DFT results

Q: What does r2SCAN, contact part give for MgFeGe2O6 (C2/c)?
A: The contact hyperfine field at Fe is 22.0 T.